amorphous In-Ga oxide (In:Ga = 3:1), O atom (bonded to 3 In and 1 Ga; 2.90 Å from the defect) at an O vacancy (charge +2; the missing O was bonded to 3 In and 1 Ga; nearest metals In at 1.9 Å, In at 2.2 Å, Ga at 2.4 Å, In at 2.6 Å and In at 3.3 Å) by LAK on r²SCAN geometries (remark: such values missed their lab check; a learned potential made the glass; the sign means little, as η is near 1) => C_Q (e²qQ/h) of ¹⁷O 1.69 MHz
uncovered (111) face of nickel, surface Ni atom (bonded to 9 Ni, and to C of the adsorbate; 0.1 Å above the adsorbate-free surface's top heavy atom; one of 4 alike) beside the adsorbed product of the step CoCp(CO)2 → Co(C5H5)(CO)* + CO*, coverage 1.20 per nm² by r²SCAN+rVV10 (remark: the product may have lower forms) => smallest bonded Ni–Ni distance 2.43 Å, longest Ni–Ni bond 2.51 Å, length of the Ni-C bond to the adsorbed species 1.94 Å
the reaction CH3CHCHC(CH3)O* → CH3CCHC(CH3)O* + H* on Al/Cu-terminated η2-CuAl(001) (axes b < c < a) by harmonic transition-state theory on rev-vdW-DF2 (remark: this method missed its lab check on barriers) => log10(k1/s⁻¹), forward step, T = 200 °C -0.6, log10(k1/s⁻¹), forward step, T = 300 °C 1.9, log10(k1/s⁻¹), forward step, T = 400 °C 3.7, 300 °C reverse rate constant per site at unit coverages, log10(k/s⁻¹) 8.5, base-10 logarithm of the reactive sticking coefficient at 300 °C 0.0
α-cristobalite SiO2(101) surface with 4.9 single silanol groups per nm², band of the bend of OH bonded to Si (mixed with the Si-O stretch of OH bonded to Si; motion of the slab's own bonds; the lower in wavenumber of 2 such; one mode per cell) at the reacting site before the step O-SiMe3* + MoO2Cl2 → O-MoO2Cl* + SiMe3Cl (earlier: SiMe3(NMe2) binds at O-H and loses NMe2 as HNMe2), 1.6 nm² cell by DFT (PBEsol) (remark: such values missed their lab check in r2SCAN+rVV10) => vibrational frequency in the harmonic approximation 874 cm^-1
H/Ge(100)-(2×1) at 1 ML coverage (one H on each dimerized Ge), band of the bend of GeH bonded to three Ge (2 modes per cell) at the reacting site before the step Ge-H* + Hf(NEtMe)4 → Ge-NEtMe* + HfH(NEtMe)3, 1.3 nm² cell by DFT (PBEsol) (remark: not checked against measurements) => IIR per cell (E ⊥ surface) 0.2 km/mol
O2 on the fluorinated α-Al2O3 (1-102) face with 8.2 on-top F and 8.2 bridging F per square nanometre, coverage 0.82 per nm², intact by ωB97M-V//r²SCAN+rVV10 (remark: not checked against measurements; the surface is metastable, as it has a lower form) => adsorption energy, defined as E(adsorbate/surface) − E(surface) − E(free adsorbate) -0.12 eV
cubic indium oxide, hydrogen interstitial neighboring a nitrogen-on-oxygen substitution, net spin 1 μB at charge +3 and 0 μB at charge +2, in a metastable form at charge +2 by HSE06 hybrid DFT (remark: it has rearranged away from the named sites; one charge is never the lowest (negative U); a lower electronic state was found; the pair isn't bound at some charges; such energies were too low in their lab check) => E_opt (vertical), electron photoionization to the conduction band from charge +2 2.54 eV
monoclinic ZrO2 in P21/c, Se on O's site, on the O site with 4 Zr neighbours at a mean 2.21 Å, net spin 1 μB at charge +5 and 0 μB at charge +4 by r2SCAN meta-GGA (remark: it has rearranged away from the named sites; one charge is never the lowest (negative U); an unsure charge correction; one charge would lose its carrier to a band; such energies were too low in their lab check) => vertical luminescence energy for conduction-band electron capture, initial defect charge +5 3.69 eV
Cr at the Σ11 (113)[1-10] symmetric tilt grain boundary of fcc Cu, most stable site, one solute atom per 0.85 nm² by r2SCAN meta-GGA => shortest Cr–Cu interatomic distance involving the solute 2.57 Å, Bader charge of the chromium solute 0.75 e, Hirshfeld-projected local moment on the Cr impurity atom 3.52 μB, atomic volume of the Cr solute (Voronoi) 12.7 Å3
amorphous In-Ga-Zn-O (In:Ga:Zn = 2:3:1), random atom, defect-free by LAK ΔSCF on r²SCAN geometries (remark: not checked against measurements; a learned potential made the glass) => Zn 2p XPS binding-energy shift from the element's average in the defect-free film (mean over the 4 sites 5-fold coordinated by O) 0.12 eV
β-phase PbF2(111), ligand transfer F* + SiHCl(CH3)2 → Cl* + SiHF(CH3)2, which hands Cl to a top Pb atom (originally bonded to 7 F), 1.35 nm² cell by rev-vdW-DF2//r²SCAN+rVV10 (remark: r2SCAN+rVV10 missed its lab check on barriers) => intrinsic activation energy (relative to the adsorbed reactant) 0.48 eV, TS energy relative to separated reactants 0.11 eV
reaction of H3O⁺(aq) with the SiBN model cluster SiF3-NHBH2 that hydrolyzes the Si–N bond, 3 further explicit waters, etchant at 1 mol/L, associative path by PBE0-D3(BJ)/SMD//B3LYP-D4 (remark: this method missed its lab check; probably too high, as the hydronium must stay beside the bond) => ΔGRC relative to isolated reactants (T = 25 °C) 33.6 kJ mol⁻¹, Gibbs free energy change at 25 °C from the separated reactants to transition state 1 (Si-O bond-forming step) 56.2 kJ mol⁻¹, G(first intermediate, adduct) − G(separated reactants) at 25 °C 54.7 kJ mol⁻¹, relative free energy of TS2 at 25 °C (Si-O bond formation, separated reactants taken as zero) 96.5 kJ mol⁻¹, ΔG of the second intermediate vs. separated reactants (adduct, 25 °C) 82.8 kJ mol⁻¹, Gibbs energy ΔG of transition state 3 (hydrogen transfer step) with respect to infinitely separated reactants at 25 °C 83.0 kJ mol⁻¹
rutile germanium dioxide in P42/mnm, aluminum-on-germanium substitution neighboring an aluminum-on-germanium substitution, in its lowest form at each charge by DD-r²SCAN (remark: the supercell may bias an open shell's anisotropy; not checked against measurements) => dE_f/dε_∥ ((001) biaxial strain, tension positive, charge state -1, EF = E_VBM) -16 meV/%, formation energy strain slope, uniaxial tension ∥ [100], q = -1, EF − E_VBM = 0 -4 meV/%
amorphous In-Ga-Zn-O (In:Ga:Zn = 2:1:3), Zn atom (bonded to 4 O; to 5 O without the defect; 3.99 Å from the defect) at an O vacancy holding two H (charge +2; as one H on metal and a hydroxyl; the missing O was bonded to 1 Ga and 3 Zn; nearest metals Zn at 1.9 Å, Zn at 2.0 Å, Zn at 2.3 Å, Ga at 3.1 Å and Zn at 3.4 Å) by LAK on r²SCAN geometries (remark: such values missed their lab check; a learned potential made the glass) => C_Q (e²qQ/h) of ⁶⁷Zn 40.2 MHz
reaction Co(cyclo[C(CHCH3)CHCHCHCH])* → Co* + cyclo[C(CHCH3)CHCHCHCH]* on Co/Si-terminated CoSi2(110) by rev-vdW-DF2 => breaking Co-C bond distance at the TS 2.73 Å, magnitude of the TS imaginary frequency with the slab atoms held fixed 93 cm^-1, total net Bader charge of the adsorbed species in the TS geometry -0.45 e, ZPE(TS) − ZPE(reactant state) -0.05 eV
In-Ga-O in the amorphous phase (In:Ga at. ratio 2:1), O atom (bonded to 1 In and 3 Ga; 3.34 Å from the defect) at an O vacancy (charge +2; the missing O was bonded to 3 In; nearest metals In at 1.8 Å, In at 2.1 Å, In at 2.5 Å, In at 3.3 Å and Ga at 3.3 Å) by HSE06 on r²SCAN geometries (remark: such values missed their lab check; a learned potential made the glass; includes a lasting rearrangement of the glass) => C_Q (e²qQ/h) of ¹⁷O 2.61 MHz
single Cu adatom on Zn-substituted W(110) (Zn in 1/4 of the top layer) by transition-state theory on PBEsol (remark: not checked against measurements; the added element's arrangement is assumed; the prefactor is assumed, and may be tenfold off) => kex per path, adatom ↔ surface atom (T = 25 °C) 29 s⁻¹, kex per path, adatom ↔ surface atom (T = 100 °C) 6900 s⁻¹, kex per path, adatom ↔ surface atom (T = 250 °C) 3.8e+06 s⁻¹, kex per path, adatom ↔ surface atom (T = 400 °C) 1.4e+08 s⁻¹
ZnS(110) (B3 structure) with a partially dissociated H2S layer (1:1 with surface Zn, one-third present as SH + H), band of the wag of SH2 bonded to Zn (the highest in wavenumber of 3 such; one mode per cell) at the reacting site after the step S-H* + MoO2Cl2 → S-MoO2Cl* + HCl, 1.2 nm² cell by DFT (PBEsol) (remark: not checked against measurements; the product may have lower forms; rough, from few k-points) => IR intensity per cell summed over both in-plane directions 1.5 km/mol
Mo (molybdenum) in Im-3m, ordered alloy formed by replacing 1 out of every 16 Mo atoms with V, neutral Mo15V cell of symmetry Pm-3m, in tension along [100], other stresses relaxed by r2SCAN meta-GGA => relative change in volume ΔV/V0 under 1% tensile strain 0.5 %, relative change in volume ΔV/V0 under 2.5% tensile strain 1.2 %, relative change in volume ΔV/V0 under 5% tensile strain 2.5 %, relative change in volume ΔV/V0 under 7.5% tensile strain 3.7 %, relative change in volume ΔV/V0 under 10% tensile strain 4.7 %, relative change in volume ΔV/V0 under 12.5% tensile strain 5.3 %
Si(100)-2×1 fully terminated by H–Si–Si–H dimers, reaction Si-H* + SiH3(NMe2) → Si-SiH3* + HNMe2 (ligand exchange on a hydrogen-ended surface), 1.18 nm² cell by HSE06-D3(BJ)//r²SCAN+rVV10 with a CCSD(T) cluster correction (remark: not checked against measurements) => initial-state adsorption energy ΔE_ads (negative if energetically favourable) -0.46 eV, reaction energy from separated reactants to separated products 0.09 eV, E(adsorbed products before desorption) − E(separated reactants) -0.21 eV, desorption energy of the gas-phase product 0.29 eV
rearranged amorphous Si3N4 with NH2 and NH groups, one impact of a neutral 50 eV Ar atom, incident along the normal, on a line that passes 1.32 Å from N 3.1 Å below the top and 1.86 Å from N 2.8 Å below the top, slab at 0 K, depths below the host's highest atom, negative above it by r²SCAN molecular dynamics (remark: one trajectory, not a mean; a learned potential made the glass) => PE gain (t = 25.9 fs) 25.78 eV, PE gain (t = 32.7 fs) 23.63 eV, PE gain (t = 60.8 fs) 29.47 eV, PE gain (t = 107.5 fs) 28.72 eV, PE gain (t = 176.9 fs) 24.71 eV, PE gain (t = 219.8 fs) 21.79 eV
MnCl2(10-14), reaction Mn* + Cl* + CH3SH(g) → Mn(SCH3)* + HCl(g) at a top Mn atom (originally bonded to 5 Cl), 1.58 nm² cell by ωB97M-V//r²SCAN+rVV10 (remark: not checked against measurements) => ligand-uptake reaction energy 0.42 eV
Sn_2 cluster on monolayer WS2, lowest flat-lying form by r²SCAN+rVV10 => closest Sn···Sn contact within the cluster 2.81 Å, d_min(S_surf) 2.60 Å, net Bader charge of the cluster 0.39 e, sum of the Hirshfeld spin moments of the cluster atoms 0.0 μB, adhesion energy relative to the free cluster frozen in its supported geometry (positive = bound) 1.11 eV
Mo substituting for Al at the (211) twin boundary in θ-CuAl2, 2.71 solute atoms per nm² by r²SCAN + Landauer transport (remark: this method missed its lab check on pure metals' clean boundaries; may include another fault beside the boundary; may not be converged) => solute contribution to the specific grain boundary resistance 0.37 fΩ m², ASR (area-specific resistance) 1.28 fΩ m², 1 − T̄ (T̄ = mean electron transmission probability) 55.0 %, area-normalised Landauer conductance, G/A 0.4283 ×10¹⁵ S/m²